First-principles data

GGA-PBEsol run on BaSr2Nb3O9 (space group P4/mmm), +2.4% biaxial strain in the (110) plane, other dimensions held (remark: doubtful) finished: energy difference ΔE with respect to the unstrained lattice = 18.49 meV per atom